First-principles data

Sc<sub>2</sub>AlN<sub>3</sub> (space group Immm); r2SCAN meta-GGA (remark: without LO-TO splitting); top optical phonon: 639 cm⁻¹